According to PBEsol on r2SCAN geometries, Al at an Ta site in a-Ta₂N (mean of the per-site values) (remark: not checked against measurements; a learned potential made the glass; sites were chosen for an easy hop of the host's atom) has a binding energy to a neighbouring Ta vacancy (positive if they attract) of 0.08 eV, a barrier to hop into a neighbouring Ta vacancy of 0.32 eV and an activation energy of the vacancy hop relative to Ta's own (barrier difference less binding) of -0.52 eV.
According to RPBE on r2SCAN geometries, Rh on Ta's site in amorphous Ir45Ta55 (mean over sites) (remark: not checked against measurements; a learned potential made the glass; only 2 sites gave a value; sites were chosen for an easy hop of the host's atom) has a binding energy to a neighbouring Ta vacancy (positive if they attract) of -0.66 eV and a barrier to hop into a neighbouring Ta vacancy of 0.47 eV.